First-principles data

[DFT-PBEsol] monoclinic Ba₃Zn₂Sn₂ (#12), substitutional Cs impurity at the Ba site (Cs_Ba) (8-fold site), 1 in 12: density of states within about 0.4 eV of the Fermi level = 0.649 states/eV per atom
[DFT-PBEsol] AuIn8 (I4/mmm): density of states within about 0.2 eV of the Fermi level = 0.423 states/eV per atom
[DD-PBE0] Cu2InAlO4 (Pmma), neutral Cu-on-In antisite, 32-atom cell: calculated gap between filled and empty levels = 0.000 eV
[DFT-r2SCAN] Sr2UCu2S5 (C2/m): volume = 22 Å³/atom
[DFT-r2SCAN] Sc2Rh4ZnGe (C2/m): volume = 15 Å³/atom
[rMS-RPBEl] rhombohedral Ag₃Cu₂Al₃ (#160), substitutional Hg impurity at the Al site (Hg_Al) (next to 9 Al and 3 Cu), 1 in 12 (remark: doubtful: it includes the strain energy of another functional's geometry): substitution energy = 0.6 eV
[DFT-HSE06] tetragonal BaVNiP₂(100) surface (#119), 7.7 Å film (remark: doubtful): calculated band gap = 0.4 eV
[DFT-PBEsol] trigonal Ti₂TaB₆ (#162): density of states within about 0.4 eV of the Fermi level = 0.215 states/eV per atom
[DFT-PBEsol] hexagonal ordered Hf₀.₁₂₅Ti₀.₈₇₅S (#187): density of states within about 0.4 eV of the Fermi level = 0.296 states/eV per atom, energy of mixing from TiS and HfS in the P-6m2 structure = 6.972 meV/atom
[DFT-HSE06] tetragonal Mg₂Sc₃Hf (#123): calculated band gap = 0.0 eV
[HISS+SOC] orthorhombic AgBiSF₂(100) surface (#63), 3.8 Å film: calculated smallest direct gap = 4.242 eV
[DFT-r2SCAN] orthorhombic NbCo(001) surface (#62), 10.0 Å film: work function = 4.0 eV
[DFT-HSE06] monoclinic Fe₄Pd₃Ni(010) surface (#12), 4.1 Å film (remark: doubtful: it includes the strain energy of another functional's geometry): surface energy = 1.7 J/m2
[MS0] MgYAu2 (P4/mmm), (110) surface, 9.6 Å film (remark: doubtful): density of states within about 0.2 eV of the Fermi level = 0.580 states/eV per atom
[DFT-PBEsol] triclinic Li₄Si₂Se₃S₃ (#1): longitudinal speed of sound in a polycrystal = 4.363 km/s, transverse speed of sound in a polycrystal = 2.186 km/s, elastic Debye temperature = 265.3 K
[DFT-r2SCAN] tetragonal TiNbMo₂ (#123), substitutional Pb impurity at the Mo site (Pb_Mo), 1 in 16 (remark: doubtful): substitution energy = 0.1 eV